formula; space group; system; theory; ΔV/V [%]
niobium selenide (Nb2Se5); I4/mmm, no. 139; under 2 GPa pressure; DFT-PBEsol; -4.641
ordered Ga0.25Al0.75S; I-42m, no. 121; under 5 GPa pressure; DFT-PBEsol; -10.93
strontium scandium lead oxide (SrSc2PbO6); P4/mmm, no. 123; under 6 GPa pressure; DFT-PBEsol; -4.169
NiClI; R3m; at 1 GPa; PBE+D3(BJ); -3.551